P on Si's site with added H near the interface of nitrided SiO2 on the polar faces of 4H-SiC, 0.7 Å into the 4H-SiC from interface 1, the Si face, (0001), of 4H-SiC against nitrided SiO2; HISS (remark: one site in one model; the same calculation in HSE06 missed its lab check); position of the +2/0 charge transition level relative to the valence-band maximum of 4H-SiC 1.35 eV